Relaxed structures from a DFT study of these cases:
- In on Si's site with added H near the interface of SiO2 on Si(001) (model 3)
- In on Si's site near the interface of SiO2 on Si(001) (model 3)

They can include metastable forms and reference structures, such as a clean host or a free molecule. Learned potentials proposed many of the starting structures, and made any amorphous part.

A periodic cell (H7InO69Si132), relaxed in r2SCAN:
209
Lattice="10.8886 0 0 0 10.8886 0 0.5359 0.1607 30.0152" pbc="T T T"
O 2.815 8.191 0.13
O 8.322 2.709 0.218
Si 4.39 4.111 0.612
Si 1.658 7.102 0.58
Si 3.932 9.315 0.606
Si 1.289 1.279 0.691
Si 7.247 1.571 0.745
Si 7.452 7.379 0.732
Si 9.137 9.102 0.711
Si 9.442 3.775 0.799
Si 2.815 5.412 1.826
Si 2.834 0.035 1.947
Si 8.329 5.522 1.929
Si 0.089 8.21 1.936
Si 5.581 8.207 1.914
Si 5.673 2.774 2.026
Si 0.049 2.617 2.146
Si 8.298 10.846 2.064
Si 4.225 6.76 3.232
Si 4.231 1.385 3.303
Si 1.49 4.084 3.296
Si 9.717 6.79 3.344
Si 1.457 9.566 3.315
Si 6.989 4.166 3.357
Si 6.844 9.563 3.38
Si 9.633 1.264 3.485
Si 2.855 8.152 4.602
Si 5.536 0.037 4.736
Si 2.858 2.735 4.667
Si 8.292 2.739 4.717
Si 0.164 5.432 4.706
Si 5.567 5.464 4.686
Si 8.284 8.164 4.662
Si 0.147 10.844 4.784
Si 4.221 4.09 6.04
Si 1.527 6.812 6.031
Si 6.934 6.814 6.048
Si 4.178 9.511 6.03
Si 1.503 1.369 6.063
Si 6.921 1.393 6.072
Si 9.677 4.072 6.059
Si 9.637 9.493 6.08
Si 5.567 2.739 7.423
Si 11.015 2.711 7.424
Si 8.303 5.436 7.398
Si 2.877 5.457 7.406
Si 0.141 8.14 7.405
Si 5.563 8.174 7.4
Si 2.844 10.876 7.41
Si 8.288 10.899 7.413
Si 1.51 4.074 8.736
Si 4.209 1.358 8.752
Si 9.647 1.355 8.802
Si 6.947 4.088 8.778
Si 4.23 6.811 8.796
Si 9.673 6.784 8.76
Si 1.479 9.514 8.776
Si 6.915 9.543 8.756
Si 2.854 2.721 10.103
Si 5.607 5.446 10.147
Si 11.056 5.415 10.101
Si 8.291 8.163 10.076
Si 5.551 10.9 10.117
Si 11.017 10.866 10.144
Si 8.268 2.711 10.171
Si 2.864 8.185 10.158
Si 1.534 1.333 11.471
Si 6.842 1.368 11.519
Si 4.234 4.049 11.462
Si 9.668 4.124 11.467
Si 1.486 6.783 11.489
Si 6.977 6.829 11.484
Si 9.625 9.496 11.468
Si 4.2 9.586 11.527
Si 11.021 2.655 12.784
Si 2.988 5.473 12.845
Si 8.374 5.508 12.833
Si 10.973 8.107 12.83
Si 5.601 8.208 12.811
Si 8.217 10.84 12.786
Si 5.456 2.688 12.912
Si 2.822 10.901 12.961
Si 1.338 4.274 13.918
Si 9.609 1.281 14.072
Si 4.291 6.919 14.24
Si 1.426 9.427 14.15
Si 6.924 9.51 14.244
Si 9.664 6.807 14.284
Si 4.137 1.402 14.371
In 6.922 4.149 14.402
Si 10.917 10.778 15.402
Si 2.826 8.178 15.526
Si 8.501 2.604 15.607
Si 11.117 5.394 15.599
Si 5.637 10.925 15.636
Si 8.295 8.191 15.673
Si 5.696 5.878 15.796
O 1.076 0.976 16.061
Si 3.659 2.504 16.527
Si 10.18 3.644 16.821
Si 4.057 9.642 16.847
Si 1.821 6.554 16.906
Si 9.428 9.777 16.942
Si 7.333 1.154 16.962
Si 4.285 4.672 17.078
H 4.612 1.662 17.292
Si 0.834 2.006 17.294
Si 6.941 7.186 17.337
O 2.349 2.499 17.544
O 2.926 5.506 17.497
O 8.31 10.838 17.525
H 3.114 10.557 17.556
O 6.811 2.093 18.202
H 9.777 4.121 18.152
O 1.095 7.225 18.196
O 10.042 9.02 18.259
O 5.166 4.29 18.413
Si 5.411 8.607 18.411
O 11.084 1.136 18.513
Si 6.427 3.457 18.988
O 9.605 6.47 18.993
Si 10.662 7.704 18.978
O 7.709 4.457 19.051
Si 8.037 6.053 19.193
O 5.947 9.906 19.279
O 4.749 7.582 19.525
Si 10.915 1.229 20.117
O 9.341 1.205 20.544
O 5.974 3.019 20.461
O 11.094 8.145 20.472
O 0.738 2.6 20.564
O 7.755 6.399 20.771
Si 5.647 10.419 20.789
O 0.718 10.792 20.76
O 4.639 0.786 20.877
O 3.328 3.026 20.955
Si 4.558 7.676 21.136
Si 4.751 2.352 21.272
O 1.602 4.969 21.362
Si 10.96 9.455 21.413
O 7.048 10.9 21.412
Si 1.828 3.35 21.487
O 3.03 7.28 21.48
O 4.95 9.188 21.59
Si 8.609 0.263 21.654
O 9.375 9.724 21.656
O 5.498 6.649 21.947
Si 7.006 6.134 22.188
Si 2.323 6.075 22.297
O 7.007 4.571 22.645
O 5.181 2.573 22.82
O 0.805 9.186 22.82
O 1.563 2.789 22.978
O 8.764 0.972 23.09
O 3.465 5.255 23.101
O 1.32 6.684 23.402
O 7.652 6.998 23.397
Si 6.213 3.536 23.621
H 2.008 3.19 23.732
Si 0.655 8.047 23.954
O 10 7.74 24.222
Si 8.079 1.218 24.521
O 7.21 2.585 24.465
Si 3.912 5.136 24.638
O 5.359 4.427 24.672
Si 8.569 7.232 24.708
O 7.161 10.814 24.915
O 2.756 4.191 25.285
O 3.998 6.592 25.323
O 1.332 8.551 25.316
O 8.717 5.824 25.514
O 9.292 1.424 25.57
O 7.969 8.386 25.683
O 5.44 8.82 25.703
H 2.786 10.575 25.782
Si 6.876 9.561 25.913
O 0.745 2.691 26.127
Si 4.53 7.668 26.411
Si 2.129 9.428 26.416
Si 2.025 3.567 26.581
Si 10.153 2.244 26.652
O 9.361 3.624 26.988
Si 8.96 5.199 26.987
O 3.254 8.429 27.059
O 3.097 2.616 27.324
O 5.274 4.148 27.405
O 6.918 10.182 27.414
O 1.614 4.796 27.539
O 5.386 6.829 27.514
O 1.096 9.98 27.537
O 5.356 1.443 27.718
O 10.167 6.045 27.696
O 7.588 5.358 27.819
O 10.374 1.22 27.897
Si 4.55 2.815 27.997
Si 6.005 5.441 28.082
Si 6.14 0.234 28.473
Si 0.575 5.531 28.53
Si 11.025 10.774 28.566
O 9.907 9.746 29.15
O 1.382 6.725 29.263
H 7.696 7.306 29.314
O 5.088 10.194 29.284
O 7.204 0.935 29.459
O 4.399 3.106 29.586
O 10.925 4.438 29.584
H 2.332 2.364 29.691
O 5.748 5.357 29.688
O 0.953 0.31 29.893

A periodic cell (H7InO69Si132), relaxed in HSE06:
209
Lattice="10.8886 0 0 0 10.8886 0 0.5359 0.1607 30.0152" pbc="T T T"
O 2.823 8.176 0.168
O 8.322 2.699 0.263
Si 4.396 4.112 0.641
Si 1.666 7.089 0.616
Si 3.939 9.3 0.637
Si 1.29 1.267 0.724
Si 9.145 9.094 0.748
Si 7.249 1.558 0.777
Si 9.44 3.765 0.84
Si 7.461 7.37 0.78
Si 2.825 5.407 1.863
Si 5.584 8.196 1.949
Si 2.829 0.013 1.974
Si 5.669 2.759 2.049
Si 8.33 5.509 1.97
Si 0.092 8.195 1.967
Si 8.299 10.835 2.095
Si 0.054 2.607 2.177
Si 4.227 1.369 3.324
Si 1.495 4.074 3.325
Si 4.229 6.751 3.266
Si 1.457 9.548 3.343
Si 6.984 4.149 3.381
Si 9.72 6.777 3.374
Si 6.846 9.553 3.408
Si 9.635 1.252 3.511
Si 2.853 8.137 4.626
Si 2.858 2.719 4.687
Si 8.288 2.725 4.736
Si 0.165 5.419 4.731
Si 5.566 5.446 4.707
Si 8.283 8.151 4.682
Si 5.531 0.026 4.757
Si 0.146 10.827 4.803
Si 4.172 9.498 6.047
Si 1.501 1.353 6.077
Si 6.916 1.384 6.088
Si 4.22 4.074 6.057
Si 9.672 4.058 6.076
Si 1.525 6.799 6.054
Si 6.934 6.795 6.062
Si 9.634 9.478 6.097
Si 5.564 2.728 7.439
Si 11.01 2.691 7.431
Si 2.872 5.436 7.416
Si 8.301 5.422 7.413
Si 0.134 8.127 7.421
Si 5.554 8.149 7.401
Si 2.834 10.859 7.424
Si 8.287 10.891 7.418
Si 1.5 4.055 8.74
Si 6.911 9.52 8.737
Si 4.197 1.345 8.757
Si 9.646 1.339 8.812
Si 6.945 4.073 8.792
Si 4.218 6.794 8.802
Si 9.676 6.763 8.773
Si 1.471 9.502 8.791
Si 2.83 2.695 10.105
Si 5.592 5.429 10.15
Si 11.058 5.397 10.108
Si 8.289 8.158 10.059
Si 5.54 10.863 10.087
Si 8.284 2.71 10.174
Si 2.837 8.153 10.16
Si 11.008 10.854 10.162
Si 1.507 1.329 11.501
Si 6.857 1.318 11.465
Si 4.185 4.053 11.452
Si 9.708 4.08 11.488
Si 1.498 6.745 11.511
Si 6.966 6.835 11.456
Si 9.615 9.471 11.475
Si 4.183 9.56 11.5
Si 5.378 2.581 12.797
Si 11.053 2.687 12.845
Si 8.41 5.554 12.773
Si 10.957 8.07 12.825
Si 5.597 8.213 12.784
Si 8.209 10.823 12.789
Si 2.909 5.406 12.876
Si 2.814 10.862 12.935
Si 9.646 1.232 14.057
In 7.114 3.852 14.068
Si 1.436 9.375 14.137
Si 1.56 4.024 14.223
Si 4.287 6.882 14.163
Si 6.889 9.509 14.242
Si 4.164 1.326 14.341
Si 9.664 6.777 14.309
Si 10.902 10.697 15.395
Si 2.826 8.116 15.521
Si 8.533 2.518 15.642
H 6.707 5.101 15.571
Si 11.087 5.365 15.567
Si 8.255 8.17 15.624
Si 3.084 2.939 15.712
Si 5.598 10.895 15.658
Si 5.589 6.049 15.932
O 1.042 0.865 16.102
Si 10.194 3.624 16.831
Si 4.155 4.608 16.931
Si 1.755 6.515 16.899
Si 4.004 9.625 16.857
Si 9.394 9.716 16.906
Si 7.3 1.09 16.965
O 2.436 2.516 17.213
Si 0.894 1.989 17.255
Si 6.929 7.304 17.392
O 2.878 5.479 17.49
H 3.057 10.561 17.52
O 8.293 10.782 17.502
O 4.995 3.94 18.148
O 6.78 1.987 18.23
H 9.751 4.019 18.181
O 1.058 7.192 18.201
O 9.988 8.951 18.223
Si 5.364 8.662 18.451
O 0.368 1.214 18.577
Si 6.313 3.386 18.886
O 7.52 4.484 18.877
O 9.555 6.416 18.971
Si 10.612 7.656 18.965
Si 7.975 6.03 19.161
O 5.896 9.963 19.295
O 4.769 7.611 19.575
Si 10.946 1.247 20.157
O 5.866 3.11 20.399
O 9.355 1.201 20.52
O 11.032 8.13 20.451
O 0.692 2.616 20.698
O 7.733 6.299 20.752
Si 5.627 10.468 20.808
O 0.704 10.776 20.768
O 4.618 0.829 20.885
O 3.273 3.041 21.018
Si 4.581 7.714 21.185
Si 4.715 2.394 21.272
O 1.587 4.996 21.447
Si 10.921 9.44 21.394
O 7.04 10.952 21.395
O 3.061 7.288 21.525
Si 8.605 0.279 21.635
Si 1.795 3.378 21.588
O 4.947 9.236 21.619
O 9.341 9.727 21.63
O 5.547 6.717 22
Si 7.032 6.127 22.204
Si 2.347 6.099 22.354
O 6.993 4.577 22.68
O 5.198 2.585 22.802
O 0.761 9.169 22.797
O 8.767 0.968 23.079
O 1.556 2.832 23.083
O 3.491 5.27 23.142
O 7.757 6.977 23.375
O 1.367 6.722 23.466
Si 6.211 3.526 23.639
H 1.994 3.249 23.829
Si 0.679 8.085 23.984
O 10.049 7.746 24.323
Si 8.094 1.21 24.517
O 7.21 2.563 24.459
O 5.348 4.382 24.706
Si 3.923 5.127 24.68
Si 8.601 7.226 24.731
O 7.185 10.806 24.929
O 2.747 4.206 25.32
O 1.391 8.669 25.289
O 4.035 6.576 25.363
O 8.724 5.822 25.544
O 9.312 1.436 25.55
O 7.959 8.377 25.679
O 5.445 8.819 25.737
Si 6.883 9.56 25.93
H 2.857 10.632 25.906
O 0.757 2.685 26.168
Si 4.545 7.663 26.448
Si 2.165 9.464 26.459
Si 2.031 3.564 26.618
Si 10.158 2.234 26.661
O 9.363 3.611 26.998
Si 8.971 5.187 27.012
O 3.258 8.416 27.077
O 3.119 2.621 27.341
O 5.298 4.142 27.441
O 6.918 10.188 27.427
O 1.62 4.777 27.588
O 5.399 6.825 27.551
O 1.104 9.969 27.572
O 10.181 6.023 27.72
O 5.359 1.44 27.77
O 7.602 5.356 27.844
O 10.357 1.188 27.888
Si 4.562 2.818 28.031
Si 6.021 5.438 28.116
Si 6.147 0.225 28.507
Si 0.579 5.515 28.571
Si 11.02 10.764 28.587
O 9.917 9.733 29.186
O 1.388 6.702 29.306
O 5.108 10.178 29.321
H 7.71 7.29 29.365
O 7.213 0.92 29.49
O 4.39 3.124 29.61
O 10.916 4.434 29.625
H 2.366 2.347 29.739
O 5.763 5.35 29.719
O 0.937 0.331 29.907

A periodic cell (H7InO69Si132), relaxed in HSE06:
209
Lattice="10.8886 0 0 0 10.8886 0 0.5359 0.1607 30.0152" pbc="T T T"
O 2.818 8.18 0.17
O 8.316 2.702 0.267
Si 4.396 4.116 0.644
Si 1.662 7.093 0.622
Si 3.936 9.303 0.639
Si 1.286 1.274 0.729
Si 7.245 1.56 0.784
Si 9.432 3.769 0.846
Si 7.457 7.375 0.789
Si 9.143 9.099 0.756
Si 2.822 5.411 1.867
Si 2.825 0.017 1.977
Si 8.323 5.513 1.979
Si 0.089 8.198 1.975
Si 5.578 8.201 1.956
Si 5.666 2.764 2.057
Si 8.295 10.839 2.104
Si 0.046 2.611 2.182
Si 4.22 1.374 3.329
Si 1.487 4.079 3.329
Si 4.222 6.757 3.274
Si 6.976 4.156 3.394
Si 9.713 6.782 3.382
Si 1.452 9.555 3.351
Si 6.838 9.559 3.415
Si 9.628 1.26 3.521
Si 2.845 8.143 4.637
Si 2.849 2.723 4.691
Si 8.281 2.732 4.749
Si 0.158 5.423 4.738
Si 5.557 5.454 4.721
Si 8.275 8.156 4.689
Si 5.523 0.031 4.764
Si 0.139 10.835 4.814
Si 1.494 1.363 6.088
Si 6.906 1.388 6.098
Si 4.206 4.077 6.065
Si 9.666 4.066 6.089
Si 1.514 6.804 6.063
Si 6.926 6.807 6.075
Si 4.165 9.505 6.059
Si 9.624 9.484 6.104
Si 5.551 2.733 7.447
Si 11.006 2.701 7.447
Si 2.859 5.439 7.426
Si 8.289 5.43 7.426
Si 11.009 8.131 7.429
Si 5.548 8.162 7.419
Si 2.827 10.868 7.435
Si 8.275 10.893 7.428
Si 9.634 1.347 8.815
Si 4.187 1.354 8.774
Si 1.488 4.069 8.767
Si 6.928 4.08 8.8
Si 4.211 6.792 8.805
Si 9.659 6.775 8.789
Si 1.46 9.505 8.793
Si 6.9 9.537 8.765
Si 2.832 2.712 10.128
Si 11.032 5.409 10.131
Si 8.268 8.16 10.086
Si 5.536 10.891 10.121
Si 8.266 2.713 10.174
Si 5.579 5.436 10.167
Si 2.827 8.149 10.153
Si 10.994 10.857 10.161
Si 1.495 1.333 11.493
Si 6.849 1.357 11.506
Si 4.199 4.051 11.493
Si 9.661 4.091 11.495
Si 1.49 6.758 11.519
Si 6.957 6.821 11.49
Si 4.181 9.54 11.492
Si 9.603 9.482 11.484
Si 11.008 2.683 12.813
Si 8.345 5.497 12.828
Si 10.949 8.086 12.831
Si 5.571 8.194 12.811
Si 8.197 10.835 12.8
Si 5.471 2.68 12.887
Si 2.911 5.431 12.885
Si 2.801 10.841 12.898
Si 9.597 1.283 14.07
Si 1.401 9.418 14.144
Si 1.488 4.053 14.164
Si 4.243 6.906 14.228
Si 6.883 9.506 14.244
Si 4.204 1.269 14.264
Si 9.643 6.781 14.284
In 6.917 4.135 14.417
Si 10.899 10.782 15.393
Si 2.882 2.732 15.547
Si 2.784 8.167 15.528
Si 8.484 2.581 15.637
Si 11.048 5.37 15.567
Si 8.29 8.203 15.621
Si 5.598 10.887 15.67
H 4.038 3.786 15.816
Si 5.738 5.961 15.781
O 1.066 0.983 16.06
Si 10.157 3.643 16.859
Si 1.719 6.54 16.865
Si 3.999 9.627 16.873
Si 9.418 9.759 16.913
Si 7.305 1.11 16.959
Si 4.274 4.847 17.05
O 2.451 2.607 17.15
Si 0.898 2.058 17.276
Si 6.944 7.266 17.33
O 2.842 5.459 17.437
O 8.302 10.81 17.511
H 3.086 10.572 17.573
O 6.741 1.994 18.223
O 4.952 3.951 18.185
H 9.745 4.054 18.212
O 1.055 7.178 18.203
O 10.015 8.976 18.221
Si 5.38 8.617 18.42
O 0.449 1.223 18.584
Si 6.308 3.389 18.895
O 7.501 4.491 18.874
O 9.551 6.436 18.974
Si 10.615 7.667 18.963
Si 7.971 6.042 19.144
O 5.919 9.919 19.269
O 4.785 7.57 19.555
Si 10.974 1.239 20.159
O 5.862 3.114 20.406
O 11.048 8.13 20.45
O 9.377 1.184 20.494
O 0.694 2.611 20.718
O 7.726 6.298 20.74
Si 5.646 10.444 20.773
O 0.729 10.769 20.77
O 4.644 0.812 20.853
O 3.276 3.009 21.028
Si 4.589 7.695 21.165
Si 4.723 2.37 21.273
O 1.604 4.985 21.443
Si 10.941 9.436 21.398
O 7.059 10.932 21.359
O 3.068 7.276 21.508
Si 8.619 0.272 21.617
Si 1.804 3.369 21.603
O 4.956 9.22 21.588
O 9.362 9.725 21.633
O 5.546 6.704 21.996
Si 7.033 6.118 22.196
Si 2.357 6.093 22.35
O 6.992 4.567 22.672
O 5.212 2.556 22.801
O 0.778 9.165 22.802
O 8.761 0.975 23.055
O 1.564 2.834 23.101
O 3.498 5.265 23.141
O 7.757 6.967 23.368
O 1.376 6.716 23.459
Si 6.216 3.514 23.635
H 1.995 3.259 23.848
Si 0.684 8.075 23.983
O 10.05 7.735 24.305
Si 8.106 1.208 24.505
O 7.221 2.561 24.458
O 5.348 4.366 24.701
Si 3.93 5.125 24.68
Si 8.603 7.219 24.724
O 7.202 10.803 24.923
O 2.748 4.217 25.327
O 1.386 8.649 25.297
O 4.054 6.576 25.356
O 9.334 1.435 25.527
O 8.725 5.818 25.539
O 7.966 8.374 25.671
O 5.453 8.823 25.737
Si 6.893 9.561 25.928
H 2.849 10.62 25.899
O 0.764 2.689 26.172
Si 4.556 7.663 26.446
Si 2.163 9.453 26.461
Si 2.038 3.567 26.626
Si 10.164 2.231 26.652
O 9.361 3.604 26.989
Si 8.974 5.182 27.008
O 3.264 8.409 27.074
O 3.128 2.62 27.339
O 5.306 4.142 27.441
O 6.926 10.191 27.425
O 5.408 6.825 27.549
O 1.629 4.773 27.605
O 1.104 9.959 27.576
O 10.189 6.017 27.709
O 5.365 1.44 27.771
O 7.609 5.355 27.845
O 10.356 1.179 27.875
Si 4.57 2.818 28.032
Si 6.028 5.438 28.119
Si 6.152 0.223 28.509
Si 0.579 5.516 28.576
Si 11.021 10.763 28.587
O 9.918 9.736 29.194
O 1.382 6.706 29.312
O 5.11 10.173 29.319
H 7.707 7.295 29.372
O 7.213 0.918 29.497
O 4.395 3.126 29.611
O 10.905 4.44 29.629
O 5.766 5.351 29.721
H 2.367 2.363 29.753
O 0.942 0.342 29.898

A periodic cell (H7InO69Si132, charge -1, net moment 1 μB), relaxed in HSE06:
209
Lattice="10.8886 0 0 0 10.8886 0 0.5359 0.1607 30.0152" pbc="T T T"
O 2.822 8.189 0.159
O 8.319 2.714 0.251
Si 4.401 4.122 0.632
Si 1.668 7.099 0.611
Si 3.936 9.312 0.638
Si 1.295 1.275 0.713
Si 9.151 9.109 0.742
Si 7.249 1.572 0.773
Si 9.439 3.776 0.833
Si 7.465 7.385 0.774
Si 2.829 5.419 1.854
Si 5.586 8.209 1.944
Si 2.83 0.026 1.975
Si 5.671 2.774 2.046
Si 8.333 5.522 1.965
Si 0.096 8.207 1.962
Si 8.302 10.849 2.089
Si 0.052 2.614 2.165
Si 4.228 1.385 3.322
Si 1.494 4.085 3.312
Si 4.231 6.765 3.261
Si 1.457 9.562 3.343
Si 6.985 4.166 3.38
Si 9.722 6.792 3.37
Si 6.848 9.568 3.402
Si 9.635 1.267 3.507
Si 2.857 8.152 4.625
Si 2.857 2.738 4.681
Si 8.292 2.742 4.734
Si 0.17 5.432 4.723
Si 5.568 5.465 4.708
Si 8.285 8.167 4.678
Si 5.536 0.042 4.752
Si 0.147 10.846 4.803
Si 1.528 6.813 6.05
Si 4.178 9.516 6.045
Si 1.502 1.376 6.075
Si 6.919 1.399 6.086
Si 4.217 4.093 6.054
Si 9.678 4.076 6.073
Si 6.936 6.818 6.064
Si 9.634 9.496 6.096
Si 5.563 2.745 7.431
Si 11.014 2.713 7.437
Si 8.304 5.439 7.409
Si 2.875 5.458 7.421
Si 0.137 8.143 7.415
Si 5.561 8.175 7.408
Si 2.842 10.884 7.417
Si 8.287 10.906 7.422
Si 1.506 4.078 8.75
Si 4.204 1.365 8.76
Si 9.643 1.361 8.812
Si 6.942 4.09 8.781
Si 4.226 6.817 8.805
Si 9.676 6.784 8.77
Si 1.478 9.525 8.774
Si 6.911 9.549 8.757
Si 2.852 2.724 10.112
Si 5.603 5.448 10.149
Si 11.051 5.42 10.111
Si 8.288 8.17 10.068
Si 5.549 10.904 10.116
Si 11.016 10.871 10.146
Si 8.264 2.723 10.171
Si 2.846 8.192 10.151
Si 1.52 1.342 11.48
Si 6.844 1.367 11.515
Si 4.227 4.061 11.469
Si 9.676 4.104 11.47
Si 1.505 6.781 11.489
Si 6.981 6.832 11.474
Si 9.627 9.492 11.462
Si 4.193 9.586 11.515
Si 11.035 2.698 12.783
Si 2.946 5.462 12.834
Si 8.378 5.511 12.811
Si 10.969 8.097 12.815
Si 5.594 8.208 12.79
Si 8.222 10.838 12.779
Si 5.45 2.681 12.899
Si 2.816 10.898 12.945
Si 9.636 1.282 14.036
Si 1.512 4.107 14.062
Si 1.426 9.417 14.134
Si 4.279 6.903 14.196
Si 6.921 9.498 14.224
Si 9.676 6.787 14.278
Si 4.145 1.378 14.356
In 6.931 4.145 14.373
Si 10.904 10.762 15.377
Si 11.129 5.376 15.53
Si 2.826 8.159 15.502
Si 8.51 2.592 15.572
Si 8.281 8.166 15.631
Si 5.638 10.914 15.61
Si 5.681 5.869 15.756
O 1.059 0.922 16.088
Si 3.643 2.489 16.461
Si 10.187 3.655 16.774
Si 4.062 9.626 16.82
Si 7.334 1.145 16.921
Si 1.799 6.526 16.865
Si 9.404 9.755 16.891
Si 4.262 4.654 17.019
H 4.612 1.659 17.232
Si 0.83 2.009 17.265
Si 6.925 7.172 17.306
O 2.351 2.478 17.505
O 2.916 5.492 17.462
H 3.125 10.543 17.531
O 8.303 10.824 17.487
H 9.759 4.103 18.109
O 6.812 2.083 18.169
O 1.08 7.203 18.162
O 10.026 8.997 18.207
O 5.156 4.27 18.349
Si 5.407 8.594 18.391
O 11.073 1.195 18.523
Si 6.411 3.447 18.934
Si 10.65 7.693 18.931
O 7.689 4.449 19.027
O 9.591 6.465 18.986
Si 8.023 6.042 19.161
O 5.946 9.888 19.27
O 4.761 7.579 19.529
Si 10.9 1.251 20.116
O 5.943 3.027 20.414
O 11.089 8.157 20.421
O 9.33 1.219 20.557
O 0.713 2.607 20.616
O 7.744 6.376 20.749
O 0.699 10.803 20.739
Si 5.641 10.416 20.765
O 4.636 0.784 20.851
O 3.309 3.013 20.972
Si 4.57 7.684 21.132
Si 4.745 2.349 21.24
O 1.604 4.968 21.395
Si 10.944 9.456 21.364
O 7.038 10.899 21.4
Si 1.82 3.349 21.514
O 3.048 7.272 21.484
Si 8.598 0.253 21.638
O 4.939 9.2 21.583
O 9.361 9.716 21.613
O 5.52 6.685 21.969
Si 7.02 6.137 22.175
Si 2.332 6.084 22.306
O 6.991 4.58 22.646
O 5.193 2.562 22.785
O 0.779 9.187 22.777
O 1.57 2.799 23.012
O 8.757 0.924 23.093
O 3.467 5.268 23.122
O 1.33 6.709 23.403
O 7.707 6.98 23.38
Si 6.206 3.524 23.599
H 2.011 3.216 23.755
Si 0.665 8.077 23.935
O 10.024 7.762 24.263
O 7.212 2.575 24.432
Si 8.08 1.214 24.515
O 5.341 4.38 24.67
Si 3.918 5.128 24.651
Si 8.587 7.239 24.707
O 7.159 10.826 24.949
O 2.746 4.211 25.306
O 4.037 6.576 25.339
O 1.371 8.622 25.266
O 8.738 5.843 25.53
O 9.297 1.448 25.551
O 7.96 8.392 25.668
O 5.44 8.822 25.735
H 2.828 10.604 25.847
Si 6.876 9.565 25.933
O 0.755 2.69 26.154
Si 4.536 7.66 26.429
Si 2.141 9.442 26.421
Si 2.031 3.572 26.603
Si 10.155 2.245 26.651
O 9.368 3.629 26.987
Si 8.976 5.205 26.997
O 3.243 8.409 27.052
O 3.119 2.63 27.33
O 5.306 4.143 27.423
O 6.913 10.181 27.436
O 5.386 6.825 27.537
O 1.084 9.966 27.531
O 1.616 4.783 27.575
O 10.184 6.039 27.712
O 5.357 1.443 27.757
O 7.602 5.374 27.822
O 10.361 1.2 27.877
Si 4.564 2.824 28.018
Si 6.021 5.443 28.1
Si 6.144 0.232 28.505
Si 0.58 5.525 28.563
Si 11.027 10.771 28.566
O 9.924 9.748 29.179
O 1.393 6.709 29.297
O 5.099 10.194 29.319
H 7.714 7.303 29.358
O 7.209 0.935 29.483
O 4.396 3.134 29.596
O 10.913 4.444 29.613
H 2.375 2.368 29.742
O 5.769 5.354 29.703
O 0.972 0.335 29.867
